Computed values

Task: estimate the DFT (r2SCAN) result for one carbon atom introduced into the amorphous Ir<sub>45</sub>Ta<sub>55</sub> structure (mean of the per-cell values) (remark: not checked against measurements; a learned potential made the glass).
Answer: zero-point correction to the activation energy of diffusion -0.04 eV

Task: estimate the r2SCAN on HSE06 geometries result for the Sc<sub>Si</sub>–Mg<sub>Si</sub> center in 4H-carborundum (4H polytype, charge +1, spin 2, on the hexagonal site of Si and the quasi-cubic site of Si, about Cs symmetry, nucleus: C with 3 Si at 1.85 to 1.87 Å and 1 Mg at 2.12 Å, 5.84 Å from the atom with the most spin, mean of 2 alike) (remark: the ground state is unsure; in a test radical the isotropic part was over 25% off the all-electron value).
Answer: isotropic ¹³C hyperfine coupling a 17.2 MHz and axial ¹³C hyperfine coupling b (A∥ = a + 2b) 10.9 MHz

Task: estimate the DFT (r2SCAN) result for an O atom (bonded to 4 In; 2.39 Å from the defect) at interstitial H (charge -1; as H on metal; nearest metals In at 1.9 Å, In at 2.0 Å, Ga at 2.7 Å, In at 3.1 Å and Zn at 3.2 Å) in amorphous multicomponent oxide with In, Ga and Zn cations in a mole ratio of 2:3:1 (remark: such values missed their lab check; a learned potential made the glass; usually not the lowest form at this charge; includes a lasting rearrangement of the glass).
Answer: quadrupole coupling C_Q of ¹⁷O -1.96 MHz and field-gradient asymmetry η 0.39

Task: estimate the r2SCAN + a Boltzmann size-effect model result for orthorhombic Nb<sub>5</sub>B<sub>6</sub> (Cmmm) (upper face (111), I along [10-1], single grain, diffuse surfaces (p = 0), lattice parameters with a less than b) (remark: not checked against measurements; its bulk resistivity comes from a calculation that missed its lab check).
Answer: square-wire resistivity at 295 K (5 nm wide) 33.9 μΩ cm, square-wire resistivity at 295 K (10 nm wide) 23.1 μΩ cm and square-wire resistivity at 295 K (20 nm wide) 17.5 μΩ cm

Task: estimate the DD-r2SCAN result for the point defect C<sub>i</sub> in monoclinic zirconium(IV) oxide (P2<sub>1</sub>/c) (net magnetization 1 μB (q = -3), 0 μB (q = -4), metastable geometry for q = -4) (remark: one charge is never the lowest (negative U); the same atoms are lower as another defect; such values missed their lab check).
Answer: vertical emission energy if radiative (electron capture at charge -3) 0.07 eV and vertical photoionization energy (electron release from charge -4) 2.78 eV

Q: What does r2SCAN+rVV10 give for Pca21 ZrO<sub>2</sub> with N replacing 1.56% of the anions and Cl replacing 1.56% of the anions (Zr<sub>32</sub>O<sub>62</sub>NCl cell at zero stress, coherent polarization reversal in which polar layers become spacers and vice versa) (remark: not checked against measurements; the band's highest image may be no saddle; another path to the same state is lower)?
A: The switching barrier is 98.2 meV per formula unit.

Task: estimate the RPBE on r2SCAN+rVV10 geometries result for a shorted capacitor of polar (Pca21) Hf0.5Zr0.5O2 (001) between W(110) electrodes (8 cation planes thick, ordered alloy, bcc W strained to fit the film, abrupt single-domain model, polarization counted from cubic fluorite, with 1/2 F added for each outermost cation at its top interface) (remark: not checked against measurements).
Answer: difference between the polarities in the two interfaces' mean electron barrier (polarized up minus down) 0.17 eV

Q: What does LAK on r2SCAN geometries give for F-43m ZnSe containing 3.4×10²⁰ cm⁻³ of In_Zn defects (1.56% of Zn sites) (neutral dopants in a periodic supercell, undoped r2SCAN lattice parameters, without SOC) (remark: not checked against measurements; its carriers are neither clearly free nor bound)?
A: The share of the conduction band edge on In is 8.4 % and the spin splitting of the conduction band edge (minority minus majority) is 0.069 eV.